baddeleyite (zirconia) / LDA (remark: doubtful) / me*: 1.58 m_e